Computed values

Compound & Symmetry & Method & Remark & Result \\
\hline
Mg₃Pd₃Au₂ & Pmmm, #47 & r2SCAN & metallic, and in good metals electrons carry most of the heat & bulk over shear modulus 2.34; longitudinal sound speed 4.29 km/s; transverse sound speed 2.24 km/s; mean sound speed 2.51 km/s; Debye temperature 295 K; minimum lattice thermal conductivity 0.76 W/(m K) \\
NiSe₃O₉ & Cc, #9 & r²SCAN+U & - & mean spins with what they induce (Ni) 2 μB \\
AgAu₇Ga₂Sb₂ & I4/mmm, #139 & r2SCAN & - & resistivity times mean free path along worst axis 44.0 ×10⁻¹⁶ Ω m² \\
Rb₃Na₂CeF₉ & P3̄m1, #164 & r2SCAN & - & energy above hull 57 meV/atom; cohesive energy 4.39 eV/atom; density 3.80 g/cm³ \\
RhPtGa₄ & P4/mmm, #123 & r2SCAN & - & mean interband ε2 from 800 to 2500 nm 23 \\
Ti₂RhSn & P4/mmm, #123 & r2SCAN & - & interband ε2 (0.5 eV) 77; interband ε2 (0.75 eV) 56; interband ε2 (1 eV) 39; interband ε2 (1.25 eV) 28; interband ε2 (1.5 eV) 25; interband ε2 (2 eV) 19 \\
Pt₂GaCrO₈ & Cmmm, #65 & r2SCAN & - & states at the Fermi level per eV per atom of its element (Pt 5d) 0.46; states at the Fermi level per eV per atom of its element (Ga 4s) 0.002; states at the Fermi level per eV per atom of its element (Ga 4p) 0.021; states at the Fermi level per eV per atom of its element (Cr 3d) 0.47; states at the Fermi level per eV per atom of its element (O 2p) 0.26 \\
Ca3PtSn3Bi2 & P-62m & HSE06 & - & computed band gap with spin-orbit coupling 0.00 eV \\
Ti2NbPt & P42/mmc & r2SCAN & - & computed band gap with spin-orbit coupling 0.00 eV \\
SrCu(OH)₄·H₂O & P2/c, #13 & r²SCAN+U & - & mean spins with what they induce (Cu) 1 μB \\
Sr₅Ga₂F₁₆ & Ccce, #68 & r2SCAN & - & gap slope with pressure 71.1 meV/GPa; computed gap slope with log volume -4.44 eV; computed least direct gap slope with log volume -4.44 eV; hydrostatic bulk modulus 62.4 GPa \\
RbAg3ZrS4 & P-43m & r²SCAN+rVV10 & - & formation energy -0.9 eV per atom \\
Na₂Fe₃Cl₈ & R3̄, #148 & r²SCAN+U shifted to the HSE06 gap & - & onset of direct absorption at 1 per μm 3.96 eV; computed onset above band gap 0.09 eV; onset of direct absorption at 10 per μm 5.39 eV; direct absorption at 589 nm 0.00 per μm; efficiency of an ideal solar cell 0.5 μm thick by direct absorption 0.0 % \\
SrCa₆Mg₅ & Cmmm, #65 & r2SCAN & - & resistivity times mean free path along worst axis 26.2 ×10⁻¹⁶ Ω m² \\
MnGa₄O₈ & C2/m, #12 & r²SCAN+U & - & other spins edge below the valence band top 0.01 eV; other spins edge above the conduction band bottom 0.89 eV \\
Zr₃Ru₂Ga₄ & C2/m, #12 & r2SCAN & - & field gradient Vzz (Ru) 6.09 ×10²¹ V/m²; field gradient's asymmetry (Ru) 0.78; quadrupole coupling size (Ru) 67.7 MHz; highest NQR line (Ru) 18.6 MHz \\